Simulation summary

According to DFT-PBEsol, ScCo₂ZnGe₂ in P3̄m1, No. 164 has a volume of 14.0 Å³/atom.
At the rVV10 level, GeSc₂Te₄ in R3m, No. 160 shows a density of states within about 0.2 eV of the Fermi level of 0.217 states/eV per atom.
According to DFT (r2SCAN), Ga₂InN₂As in P3m1, No. 156 has a formation energy of -0.14 eV/atom.
According to DFT-PBEsol, Ru₂CuPtO₈ in Immm, No. 71 has a volume of 10.3 Å³/atom.